DFT results

vdW-DF gives Ca3GeO8Sr3 (C2/m, #12) (remark: doubtful: it includes the strain energy of another functional's geometry) a ΔEf of -2.92 eV per atom.